Simulation summary

Compound, Space group, System, Theory, Remark, Fermi contact hyperfine parameter a of ¹¹⁵In [MHz], Anisotropic ¹¹⁵In hyperfine interaction constant b (A∥ = a + 2b) [MHz]
bixbyite In2O3, Ia-3, "S on O's site, charge +1, spin 1/2, about C1 symmetry, nucleus: In with 5 O at 2.08 to 2.34 Å and 1 S at 2.36 Å, 2.36 Å from the atom with the most spin", HSE06, this charge is never the stable one; the isotropic part lacks core polarization, -38.5, 4.27
ZnGaInO4, P2/m, "complex of an aluminum-on-gallium substitution and an oxygen interstitial (Al_{Ga}–O_{i}), Ga and Zn ordered in rows, charge +1, spin 1/2, about Cs symmetry, nucleus: In with 6 O at 2.16 to 2.24 Å, 4.62 Å from the atom with the most spin", PBEsol on HSE06 geometries, the isotropic part lacks core polarization, -21.0, 0.00